Calculated properties

Calculations on NbV4Rh5 intermetallic (space group #123) with PET-OMat-S (machine-learned potential) yield a ΔEf of -0.37 eV/atom.
Calculations on Y4RuNi3 intermetallic (space group #139) (I4/mmm atomic arrangement with 50% mixed pairs) with hybrid DFT (HSE06) (remark: doubtful: it includes the strain energy of another functional's geometry) yield a ΔEf of -0.40 eV/atom.